formula; case; theory; Wiberg bond index of the Ge–O bond to the leaving group; intrinsic atomic orbital partial charge on the central germanium atom [e]; IAO-derived partial atomic charge on the O being displaced [e]
TS2 for H3O⁺-promoted hydrolytic cleavage of the Ge–O bond of Ge(OH)3–OGe(OH)3, a cluster model of GeO2, in water; "no further explicit waters, etchant at 1 mol/L, associative path; at this point: Ge-O breaks"; ωB97M-V/SMD//B3LYP-D4; 0.14; 1.81; -0.82
fifth intermediate in the aqueous cleavage of the Ge-O bond of Ge(OH)F2-OGe(OH)3 (a cluster model of GeO2) by HF2⁻; "3 further explicit waters, etchant at 1 mol/L, associative path; at this point: adduct"; ωB97M-V/SMD//B3LYP-D4; 0.39; 1.84; -0.79